First-principles data

Within AM05, Cd4Hg2STe5 (No. 156) is found to have a ΔHf of -0.32 eV atom⁻¹.